Simulation summary

Formula & Space group & Case & Method & Remark & Result \\
\hline
pseudomorphic Al$_{0.25}$Ga$_{0.75}$As/GaAs(001) & - & mean line of the regular As atoms inside the Al0.25Ga0.75As in a stack & r²SCAN ΔSCF on HSE06 geometries & one small model of the interface; the alloy is an ordered stand-in; includes this model's interface dipole & arsenic 3d binding energy minus its average over the interior of the GaAs -0.04 eV \\
diamond cubic Si & - & ($\mathrm{As_{Si}}$–$\mathrm{Sn_{Si}}$) defect complex, charge +1, atom: As with 3 Si at 2.40 Å and 1 Sn at 2.61 Å, part of the defect & PBEsol ΔSCF on r²SCAN geometries & such values missed their lab check; one k-point can split like atoms by about 0.3 eV & As 3d BE shift referenced to the arsenic-on-silicon defect with charge +1 -0.17 eV \\
diamond-cubic Ge & Fd$\bar{3}$m & ($\mathrm{As_{Ge}}$–$\mathrm{B_{Ge}}$) defect complex, at the measured lattice, charge 0, atom: As with 1 B at 2.18 Å and 3 Ge at 2.52 Å, part of the defect & HSE06 ΔSCF on r²SCAN geometries & such values missed their lab check; one k-point can split like atoms by about 0.3 eV & As 3d BE shift referenced to the arsenic-on-germanium defect with charge +1 -0.21 eV \\
β-Si3N4 & P63/m & As on Si's site, charge -1, atom: As with 3 N at 1.86 to 1.90 Å, part of the defect & r²SCAN ΔSCF & such values missed their lab check & As 3d BE shift referenced to the arsenic-on-silicon defect with charge +1 -2.72 eV; As 3d initial-state CLS vs. As_Si (q = +1) -3.00 eV; final-state contribution to the As 3d core-level shift relative to As on the Si site in charge state +1 0.28 eV \\
quartz (SiO$_2$) & P3$_2$21 & ($\mathrm{As_{Si}}$–$\mathrm{S_{O}}$) defect complex, charge -1, atom: As with 3 O at 1.82 to 1.99 Å and 1 S at 2.28 Å, part of the defect & HSE06 ΔSCF on r²SCAN geometries & such values missed their lab check & As 3d BE shift referenced to the arsenic-on-silicon defect with charge +1 -5.16 eV \\
hexagonal GaN & - & ($\mathrm{As_{N}}$–$\mathrm{Ga_{i}}$) defect complex, charge +3, atom: As with 5 Ga at 2.29 to 2.46 Å, part of the defect & HSE06 ΔSCF on r²SCAN geometries & such values missed their lab check & As 3d BE shift referenced to the arsenic-on-gallium defect with charge +2 -3.33 eV \\
cubic diamond (C) & - & ($\mathrm{As_{C}}$–$\mathrm{H_{i}}$) defect complex, charge 0, atom: As with 1 H at 1.44 Å and 4 C at 1.79 to 1.84 Å, part of the defect & HSE06 ΔSCF on r²SCAN geometries & such values missed their lab check & As 3d BE shift referenced to the arsenic-on-carbon defect with charge +1 -2.73 eV \\
CuAu-I ordered InGaAs$_2$ & - & $\mathrm{Zr_{Ga}}$, In and Ga in alternate (001) planes (the real alloy is mostly random), charge +1, atom: As with 1 Ga at 2.49 Å, 1 Zr at 2.60 Å and 2 In at 2.66 Å, 2.6 Å from the defect & r²SCAN ΔSCF & such values missed their lab check; one k-point can split like atoms by about 0.3 eV & As 3d core-level shift (CLS) referenced to the ideal bulk crystal 0.10 eV; initial-state component of the arsenic 3d XPS chemical shift, referenced to the defect-free host 0.05 eV; final-state term of the As 3d CLS (referenced to the defect-free bulk) 0.05 eV \\